DFT results

t-HfO2 (112) slab in vacuum (P42/nmc, 8 cation layers), indices based on a 3.6 × 3.6 × 5.2 Å unit cell, 2×1 in-plane supercell, no adsorbates by PBEsol on r2SCAN+rVV10 geometries (remark: not checked against measurements) -> parent bulk phase energy with the monoclinic (P21/c) bulk set to zero 134.8 meV per cation